First-principles data

ωB97X-D3(BJ) predicts that gaseous FeBr2(CO)4⁻ (doublet, anion of: dibromotetracarbonyliron) has a largest angle subtended at Fe by two C atoms of 179 degrees.